Calculated properties

r2SCAN+rVV10 run on TiO2(B) (space group C2/m), (100) surface, 11.7 Å film finished: electron affinity χ = 4.62 eV; vs experimental value: TiO2 (phase not stated): electron affinity 4.1 eV
r2SCAN+rVV10 run on Cd2SSe (space group R3m), (11-20) surface, 8.6 Å film finished: electron affinity χ = 4.28 eV
rVV10 run on ZnWO4 (space group C2/c), sheet, 2 layers finished: electron affinity χ = 4.49 eV
GGA-PBEsol run on diamond cubic Sn(111) surface, 3.8 Å film with H-terminated surfaces finished: electron affinity χ = 4.28 eV
HSE run on α-V2O5(010) surface (space group Pmmn), thickness t = 11.7 Å finished: electron affinity χ = 5.05 eV; vs experimental value: V2O5 (Pmmn): electron affinity 6.46 eV
AM05 run on chalcopyrite CuInSe2 (space group I-42d), (110) surface, 6.2 Å film finished: electron affinity χ = 4.25 eV; vs experimental value: CuInSe2 (chalcopyrite, I-42d): electron affinity 4.6 eV (300 K)
HSE06@PBE run on PbCaB4C4(100) surface (space group I422), thickness t = 5.4 Å finished: electron affinity χ = 3.68 eV
GGA-PBEsol run on Zn3S2Se(11-20) surface (space group R3m), thickness t = 7.7 Å finished: electron affinity χ = 3.58 eV
DFT-LDA run on AlAuTe2(11-20) surface (space group P3m1), thickness t = 8.8 Å finished: electron affinity χ = 4.09 eV
WC run on TiHfS2Se2 (space group P2/m), two-dimensional (2D) nanosheet, N = 2 layers finished: electron affinity χ = 5.57 eV
HSE06@PBE run on wurtzite AlP(10-10) surface, thickness t = 6.7 Å finished: electron affinity χ = 3.65 eV
WC run on beta-Ge3N4(0001) surface (space group P63/m), thickness t = 6.2 Å finished: electron affinity χ = 5.16 eV
DFT-LDA run on 1T-HfSe2, two-dimensional (2D) nanosheet, N = 2 layers finished: electron affinity χ = 5.31 eV
SCAN run on InAl3N4(010) surface (space group Cm), thickness t = 8.0 Å finished: electron affinity χ = 3.67 eV
r²SCAN run on YSc3InN5 (space group I4mm), (110) surface, 9.2 Å film finished: electron affinity χ = 2.50 eV
HSE06@PBE run on 2H-WSSe, two-dimensional (2D) nanosheet, N = 3 layers (remark: doubtful) finished: electron affinity χ = 3.00 eV
DFT-LDA run on Ga6Te3SeS2, sheet (remark: doubtful) finished: electron affinity χ = 3.94 eV
revPBE+D3(BJ) run on In4Se3S, two-dimensional (2D) nanosheet (remark: doubtful) finished: electron affinity χ = 4.01 eV
GGA-PBEsol run on monoclinic TaLaO4(001) surface (space group P21/c), thickness t = 7.6 Å finished: electron affinity χ = 1.67 eV
r2SCAN+D4 run on Al2GaAs3(11-20) surface (space group P3m1), thickness t = 6.0 Å finished: electron affinity χ = 4.99 eV
PBEsol+D3(BJ) run on AlBN2(11-20) surface (space group P3m1), thickness t = 5.7 Å finished: electron affinity χ = 2.71 eV
r²SCAN run on SnHfO4(100) surface (space group P21/m), thickness t = 11.3 Å finished: electron affinity χ = 4.53 eV
HSE06@PBE run on ZnTe, (10-10)-oriented slab, thickness ≈ 11 Å finished: electron affinity χ = 3.34 eV
HSE06@PBE run on Sn4TeS3Se4 (space group P3m1), two-dimensional (2D) nanosheet, N = 2 layers finished: electron affinity χ = 5.09 eV